| Crystal | Symmetry | Case | Theory | Remark | Result |
|---|---|---|---|---|---|
| ligand-exchange reaction MoCl<sub>5</sub> + Al(N(CH<sub>3</sub>)<sub>2</sub>)3 → Mo(N(CH<sub>3</sub>)<sub>2</sub>)Cl<sub>4</sub> + Al(N(CH<sub>3</sub>)<sub>2</sub>)2Cl in the gas phase | - | - | ωB97X-D3(BJ) | - | entropy of reaction at 298 K and 1 bar 28.3 J/(mol K); ΔZPE_rxn 0.6 kJ mol⁻¹ |
| N_O defect near the interface between amorphous HfO<sub>2</sub> and the amorphous InGa<sub>3</sub>Zn<sub>2</sub>O<sub>8</sub> beneath it | - | 1.1 Å into the amorphous HfO2 from interface 1, at a site bonded to 3 Hf | HSE06 hybrid DFT | one site in one model; a metastable level; includes a wider rearrangement of the stack; not converged with the cell's size; this method missed its lab check | thermodynamic charge-state transition energy (+4/+3) measured from the valence band top of amorphous InGa<sub>3</sub>Zn<sub>2</sub>O<sub>8</sub> 2.76 eV; E<sub>CBM</sub>(a-InGa<sub>3</sub>Zn<sub>2</sub>O<sub>8</sub>) − ε(+4/+3) 0.10 eV; thermodynamic charge-state transition energy (+4/+3) measured from the valence band top of amorphous HfO<sub>2</sub> 2.21 eV; E<sub>CBM</sub>(a-HfO<sub>2</sub>) − ε(+4/+3) 3.34 eV; thermodynamic charge-state transition energy (+3/+2) measured from the valence band top of amorphous InGa<sub>3</sub>Zn<sub>2</sub>O<sub>8</sub> 2.78 eV; E<sub>CBM</sub>(a-InGa<sub>3</sub>Zn<sub>2</sub>O<sub>8</sub>) − ε(+3/+2) 0.08 eV |
| reactant complex for gas-phase abstraction from Nb(CH<sub>3</sub>)<sub>3</sub>Cl<sub>2</sub> by SiCl<sub>3</sub> to give Nb(CH<sub>3</sub>)<sub>3</sub>Cl and SiCl<sub>4</sub> | - | doublet | ωB97M-V//ωB97X-D3(BJ) | not checked against measurements | H − H(separated reactants) at 298 K -14.6 kJ mol⁻¹ |
| substitutional fluorine impurity (F_O) in amorphous InGaZnO<sub>4</sub> | - | at an O site originally bonded to Ga at 1.84 Å, Ga at 1.88 Å, Zn at 2.03 Å, Fermi level at the conduction band minimum, against ½F2 and ½O2 | HISS | a learned potential made the glass; not checked against measurements; one site in one model; includes a lasting rearrangement of the glass | energy of formation for charge state +1 -0.33 eV |
| an interstitial N2 molecule in amorphous In-Ga-Zn oxide (In:Ga:Zn = 1:3:2) | - | mean over sites beside voids | r2SCAN meta-GGA | a learned potential made the glass; not checked against measurements; a lower hop is often missed; one hop doesn't show how mobile it is | minimum energy barrier for one N<sub>2</sub> hop to another site at charge 0 1.70 eV |
| Ca-Nb codoped zincblende GaN with 16.7% and 8.33% of the cations replaced, respectively | - | stress-free, one quasi-random Ga36Ca8Nb4N48 cell | r²SCAN+rVV10 | - | mean net Bader charge of Ga 1.62 e; mean net Bader charge of Nb 2.33 e; mean net Bader charge of Ca 1.44 e; mean net Bader charge of N -1.65 e |
| wurtzite AlN | P63mc | O on N's site next to Zr on Al's site, charge 0, spin 1, about Cs symmetry | HSE06 hybrid DFT | the ground state is unsure | sum of Al atomic spin populations 0.44 electrons; sum of N atomic spin populations 0.38 electrons; sum of O atomic spin populations 0.12 electrons; sum of Zr atomic spin populations 1.06 electrons |
| fluorite calcium fluoride | - | Pt diffusing interstitially, path: the lowest for long-range travel, charge 0 | r2SCAN meta-GGA | not checked against measurements | migration barrier 0.79 eV |